Calculated properties

We ran DFT (LDA) on Ga2Al2P3Sb (R3m) and found that its stiffness matrix element C44 is 38.62 GPa, its Poisson's ratio (Hill) is 0.260, its empirically estimated Vickers hardness is 6.556 GPa, its longitudinal sound velocity vl (polycrystalline) is 5.865 km s⁻¹, its transverse wave speed cT in a polycrystalline solid is 3.340 km s⁻¹ and its Debye temperature (elastic) is 395.9 K. When AgNa2LaI6 (R3, no. 146) is calculated with SevenNet-l3i5+D3(BJ) (machine-learned potential), the stiffness matrix element C44 is 4.55 GPa, the Poisson's ratio (Hill) is 0.410, the longitudinal sound velocity vl (polycrystalline) is 2.395 km s⁻¹, the transverse wave speed cT in a polycrystalline solid is 0.934 km s⁻¹ and the Debye temperature (elastic) is 94.38 K. We ran SevenNet-0 (machine-learned potential) on K2AlGaTe4 (I-42m) and found that its stiffness matrix element C44 is 5.86 GPa, its Poisson's ratio (Hill) is 0.299, its longitudinal sound velocity vl (polycrystalline) is 2.523 km s⁻¹, its transverse wave speed cT in a polycrystalline solid is 1.352 km s⁻¹ and its Debye temperature (elastic) is 139.1 K. We ran PET-OMat-S (machine-learned potential) on CaZnSSe (P-4m2, no. 115) and found that its stiffness matrix element C44 is 4.39 GPa, its Poisson's ratio (Hill) is 0.413, its longitudinal sound velocity vl (polycrystalline) is 4.165 km s⁻¹, its transverse wave speed cT in a polycrystalline solid is 1.606 km s⁻¹ and its Debye temperature (elastic) is 180.1 K.